First-principles data

When CaO<sub>8</sub>TiV<sub>2</sub> in I-4m2 is calculated with PET-MAD-S 1.6 (machine-learned potential), the second-order elastic constant C<sub>44</sub> is 29.02 GPa, the Poisson's ratio (Hill) is 0.346, the longitudinal sound speed in the polycrystalline material is 7.426 km/s, the v<sub>t</sub> (polycrystal) is 3.603 km/s and the elastic-constant Debye temperature T<sub>D</sub> is 528.9 K.

When Zr2WAu in Fm-3m is calculated with HSE12s, the second-order elastic constant C<sub>44</sub> is 66.92 GPa, the Poisson's ratio (Hill) is 0.341, the longitudinal sound speed in the polycrystalline material is 4.437 km/s, the v<sub>t</sub> (polycrystal) is 2.182 km/s and the elastic-constant Debye temperature T<sub>D</sub> is 273.2 K.

We ran SevenNet-l3i5 (machine-learned potential) on Pd<sub>2</sub>PtV in P4/mmm and found that its second-order elastic constant C<sub>44</sub> is 100.3 GPa, its Poisson's ratio (Hill) is 0.329, its longitudinal sound speed in the polycrystalline material is 4.851 km/s, its v<sub>t</sub> (polycrystal) is 2.452 km/s and its elastic-constant Debye temperature T<sub>D</sub> is 332.0 K.

When KRb3SeSO6 in P3m1 is calculated with DFT-PBEsol, the second-order elastic constant C<sub>44</sub> is 7.25 GPa, the maximum zone-centre phonon frequency ω<sub>max</sub> of the modelled cell is 932.1 cm^-1, the Poisson's ratio (Hill) is 0.319, the longitudinal sound speed in the polycrystalline material is 3.431 km/s, the v<sub>t</sub> (polycrystal) is 1.768 km/s and the elastic-constant Debye temperature T<sub>D</sub> is 217.3 K.

When titanium gold telluride (Ti₆AuTe₂) in P6̄2m, #189 is calculated with DFT-PBEsol, the second-order elastic constant C<sub>44</sub> is 52.90 GPa, the Poisson's ratio (Hill) is 0.328, the longitudinal sound speed in the polycrystalline material is 5.110 km/s, the v<sub>t</sub> (polycrystal) is 2.585 km/s and the elastic-constant Debye temperature T<sub>D</sub> is 330.0 K.

When MgPd<sub>6</sub>Sr in P4/mmm is calculated with PET-MAD-S 1.6 (machine-learned potential), the second-order elastic constant C<sub>44</sub> is 42.30 GPa, the Poisson's ratio (Hill) is 0.370, the longitudinal sound speed in the polycrystalline material is 3.918 km/s, the v<sub>t</sub> (polycrystal) is 1.780 km/s and the elastic-constant Debye temperature T<sub>D</sub> is 233.0 K.

When Au<sub>2</sub>CuIn in I4/mmm is calculated with PET-OMat-S (machine-learned potential), the second-order elastic constant C<sub>44</sub> is 22.40 GPa, the Poisson's ratio (Hill) is 0.443, the longitudinal sound speed in the polycrystalline material is 2.984 km/s, the v<sub>t</sub> (polycrystal) is 0.958 km/s and the elastic-constant Debye temperature T<sub>D</sub> is 125.2 K.

We ran Stillinger-Weber (force field) on Cd<sub>6</sub>Hg<sub>2</sub>Se<sub>5</sub>Te<sub>3</sub> in P3m1 and found that its second-order elastic constant C<sub>44</sub> is 21.18 GPa, its Poisson's ratio (Hill) is 0.294, its longitudinal sound speed in the polycrystalline material is 3.501 km/s, its v<sub>t</sub> (polycrystal) is 1.891 km/s and its elastic-constant Debye temperature T<sub>D</sub> is 202.3 K.

When K<sub>4</sub>SSe<sub>3</sub> in P3m1 is calculated with MACE-MPA-0 (machine-learned potential), the second-order elastic constant C<sub>44</sub> is 8.46 GPa, the Poisson's ratio (Hill) is 0.248, the longitudinal sound speed in the polycrystalline material is 3.153 km/s, the v<sub>t</sub> (polycrystal) is 1.826 km/s and the elastic-constant Debye temperature T<sub>D</sub> is 184.7 K.

When Ag<sub>2</sub>Hf in P4/nmm is calculated with DFT (LDA), the second-order elastic constant C<sub>44</sub> is 85.99 GPa, the Poisson's ratio (Hill) is 0.360, the longitudinal sound speed in the polycrystalline material is 4.045 km/s, the v<sub>t</sub> (polycrystal) is 1.890 km/s and the elastic-constant Debye temperature T<sub>D</sub> is 243.8 K.

We ran PET-OMat-S (machine-learned potential) on AlCo<sub>3</sub>Zr<sub>2</sub> in R-3m and found that its second-order elastic constant C<sub>44</sub> is 50.59 GPa, its Poisson's ratio (Hill) is 0.295, its longitudinal sound speed in the polycrystalline material is 5.926 km/s, its v<sub>t</sub> (polycrystal) is 3.193 km/s and its elastic-constant Debye temperature T<sub>D</sub> is 436.2 K.

When CuTiV<sub>2</sub> in F-43m is calculated with DFT-PBEsol, the second-order elastic constant C<sub>44</sub> is 66.09 GPa, the intraband plasma frequency ω<sub>p</sub> (isotropic average) is 4.122 eV, the orientationally averaged ρλ figure of merit is 8.510 10⁻¹⁶ Ω m², the Poisson's ratio (Hill) is 0.358, the longitudinal sound speed in the polycrystalline material is 6.014 km/s and the v<sub>t</sub> (polycrystal) is 2.827 km/s.